Q: What does PET-OMat-S (machine-learned potential) give for TiWCoRu5Al4 [Pmm2]?
A: The cell volume per atom is 13.8 Å3/atom.

Q: What does r²SCAN+rVV10 give for the (001) face of barium chromium sulfide (BaCrS2) [P4/nmm] (9.0 Å film)?
A: The magnetic moment is 1.00 μB per atom.

Q: What does r2SCAN give for Si2C [I-4m2]?
A: The electronic density of states near the Fermi level (within about 0.4 eV) is 0.114 states/eV per atom.

Q: What does HSE06 give for ordered Hg0.5Zn0.5Te [P2]?
A: The calculated largest Eg near the Fermi energy is 0.951 eV and the calculated highest occupied to lowest unoccupied eigenvalue gap is 0.951 eV.

Q: What does HSEsol+SOC give for the (11-20) face of Sc2PBi [P63/mmc] (5.7 Å film)?
A: The calculated minimum direct band gap is 0.174 eV.

Q: What does PBEsol give for a neutral B-on-Pt antisite (12-fold site) in CaPt3B [Pm] (30-atom cell, from the pure elements)?
A: The energy of formation is 2.33 eV.

Q: What does BLYP give for In2SbSe [C2/m]?
A: The electronic density of states near the Fermi level (within about 0.4 eV) is 0.328 states/eV per atom.

Task: estimate the HISS result for the (101) surface of La5In3 [I4/mcm] (5.5 Å film) (remark: doubtful: it includes the strain energy of another functional's geometry).
Answer: surface energy per unit area 0.81 J m⁻²

Task: estimate the r²SCAN+rVV10 result for a Na dopant on a Ni site (Na_Ni) (14-fold site) in Ti-Ni compound Ti3Ni4 [R-3] (1 in 16).
Answer: substitution energy E_sub 2.78 eV

Q: What does PBEsol give for a Nb dopant on an Al site (Nb_Al) in FeSi-type PdAl (1 in 16)?
A: The electronic density of states near the Fermi level (within about 0.4 eV) is 0.219 states/eV per atom.

Q: What does HSEsol give for the (001) surface of Ni2AuGa [Pmma] (12.3 Å film) (remark: doubtful: it includes the strain energy of another functional's geometry)?
A: The surface energy per unit area is 1.73 J m⁻².

Task: estimate the MACE-MPA-0 (machine-learned potential) result for the (110) face of Ba-Mg-Ag compound Ba4Mg3Ag [P4/mmm] (8.9 Å film).
Answer: surface energy per unit area 0.35 J m⁻²

Q: What does optB88-vdW give for a Rh dopant on a Sb site (Rh_Sb) (site 1 of 3) in hexagonal Sb2Te [P-3m1] (1 in 24)?
A: The electronic density of states near the Fermi level (within about 0.4 eV) is 0.304 states/eV per atom.

Q: What does r2SCAN give for the (11-20) face of vanadium gallium carbide (V2GaC) [R-3m] (8.7 Å film)?
A: The calculated band gap is 0.00 eV.

Task: estimate the r2SCAN result for silver chromium gallium fluoride (Ag2CrGaF8) [Cmmm] (remark: doubtful).
Answer: hole effective mass (harmonic mean over directions) 3.632 m_e

Q: What does r2SCAN give for a neutral La vacancy (next to 6 Se) in La3Se2S [P-3m1] (24-atom cell, from the pure elements)?
A: The energy of formation is 1.83 eV.

Q: What does mBEEF give for the (11-20) face of aluminum bismuth sulfide (AlBiS2) [R-3m] (7.0 Å film)?
A: The CBM depth below vacuum is 4.47 eV.

Q: What does LDA give for Fe substituting for Ru (next to 8 Al) in TiTa2Ru5Al2 [P4/mmm] (4% Fe)?
A: The electronic density of states near the Fermi level (within about 0.4 eV) is 0.464 states/eV per atom.

Q: What does HISS give for a P dopant on an O site (P_O) (6-fold site) in A-type Y2O3 (1 in 18) (remark: doubtful: differences from other cells or methods may come from unequal k-meshes, smearings or other settings)?
A: The highest spin moment of any atom is 0.620 Bohr magnetons.

Q: What does r2SCAN give for a Cd dopant on an Al site (Cd_Al) in strontium aluminum silicide (Sr3Al2Si2) [C2/m] (1 in 10)?
A: The a-axis length is 6.430 Å, the unit cell dimension b is 19.25 Å, the length of lattice vector c is 4.231 Å, the average bond length at the dopant site (3 nearest neighbors) is 2.637 Å and the relative change in mean atomic volume is 0.728 %.

Q: What does rev-vdW-DF2 give for H4Hg2N2BrCl [Pmm2] (remark: doubtful)?
A: The hole effective mass (harmonic mean over directions) is 0.830 m_e.

Q: What does r2SCAN give for Zn substituting for Mg in Mg2CuAlSe4 [I-42m] (1 in 8)?
A: The substitution energy E_sub is 1.22 eV.

Task: estimate the BLYP result for the (110) face of Mg-Zr-Pt-Ag compound MgZrPtAg [F-43m] (9.3 Å film).
Answer: electronic density of states near the Fermi level (within about 0.2 eV) 0.668 states/eV per atom

Task: estimate the r2SCAN result for a Mg dopant on a Li site (Mg_Li) in lithium oxide (LiO) [C2/m] (1 in 24).
Answer: net magnetic moment of the simulation cell (spin only) 1 Bohr magnetons and highest spin moment of any atom 0.472 Bohr magnetons